| Compound | Space group | Case | Method | Remark | Result | experiment |
|---|---|---|---|---|---|---|
| ScBiO2Te | I4mm | - | PW91 | - | hole mass (harmonic mean over directions) 0.308 m_e | - |
| InSn | Pm-3m, No. 221 | - | DFT-PBE | without LO-TO splitting | highest zone-center phonon frequency 80 cm⁻¹ | - |
| ordered Sn₀.₅Si₀.₅O₂ | Pc, No. 7 | - | TPSS | - | formation energy -2.15 eV per atom | - |
| B₂NAs | R3m, No. 160 | cell parameters taken from B₂NP | DFT-PBE | - | mean distance to the nearest neighbour 1.671 Å; mean distance from the As site to its 4 nearest neighbours 1.917 Å | - |
| TaNb₂VO₁₀ | Pm, No. 6 | at a pressure of 6 GPa | PBE+U | - | mean electron effective mass 1.09 electron masses | - |
| InAsF₄ | Cmmm, No. 65 | - | PET-MAD-S 1.6 (machine-learned potential) | without LO-TO splitting | highest zone-center phonon frequency 424 cm⁻¹ | - |
| InGa2Al3N6 | P31m | - | r2SCAN+D3(BJ) | - | elastic Debye temperature 678.7 K | - |
| Ca₃ZnO₄ | P-6m2, No. 187 | - | rigid-ion Morse (force field) | - | volume 15.6 Å³ per atom | - |
| Ca3SnBr8 | P3m1 | - | vdW-DF-cx | - | mean electron effective mass 0.51 electron masses | - |
| BiSbSe3 | - | sheet, +1% biaxial strain in its plane | DFT-PBE | - | ionization potential 5.75 eV | - |
| W₂MoSi₆ | C222, No. 21 | biaxially strained by -0.5% in the (001) plane | r2SCAN+rVV10 | doubtful: so small a gap may close between the k-points | theoretical band gap 0.04 eV | - |
| SnGe₂S₃ | Cm, No. 8 | - | DFT-PBEsol | - | formation energy -0.34 eV per atom | - |
| MoSSe | P-6m2, No. 187 | +1.8% shear deformation between [1-100] and [11-20] | PW91 | - | theoretical smallest direct gap 0.846 eV | - |
| Pb₂SnTiO₆ | I4/m, No. 87 | ε_biax = +2% in the (100) plane, all other strains zero | DFT (LDA) | - | theoretical band gap 1.87 eV | - |
| LiAgO | R3m, No. 160 | - | DFT (LDA) | - | density of states within about 0.4 eV of the Fermi level 0.475 states/eV per atom | - |
| As₂S₃ | P-1, No. 2 | - | HSE06@PBE | - | theoretical band gap 2.38 eV | As2S3 (amorphous): optical gap = 2.32 eV (300 K, liquid quenched) |
| ordered MnTe₀.₅Se₀.₅ | P3m1, No. 156 | - | DFT-PBE | - | largest spin moment on one atom 4.248 μB | - |
| Sr₂HfNbO₆ | P4/mmm, No. 123 | - | SevenNet-0 (machine-learned potential) | without LO-TO splitting | highest zone-center phonon frequency 714 cm⁻¹ | - |
| Ta3NbAs3P | C2 | - | DFT (LDA) | doubtful: the gap is so narrow that the bands may be crossed or inverted | theoretical band gap 0.03 eV | - |
| Pd₈PI | P-4, No. 81 | - | PET-MAD-S 1.6 (machine-learned potential) | - | volume 16.4 Å³ per atom | - |
| Y₂FeAl₃ | R-3m, No. 166 | - | DFT-PBE | - | density of states within about 0.2 eV of the Fermi level 0.850 states/eV per atom; spin polarisation near the Fermi level -25.30 %; largest spin moment on one atom 2.211 μB | - |
| Sn₄S₂SeTe | Pm, No. 6 | - | HSE06@PBE | - | theoretical band gap 0.61 eV | - |
| TiAsCl | P3m1, No. 156 | biaxially strained by -1% in the (0001) plane | DFT (LDA) | - | energy relative to the unstrained cell 1.730 meV/atom; mean in-plane stress, positive in tension -1.454 GPa | - |
| SnGeSiS₆ | Cc, No. 9 | biaxially strained by -2% in the (001) plane | DFT-r2SCAN | - | lattice constant a 12.63 Å; lattice constant b 12.64 Å; lattice constant c 5.950 Å; density 3.165 g/cm³; mean distance to the nearest neighbour 2.192 Å; shortest distance from Sn to its first shell of neighbours 2.395 Å | - |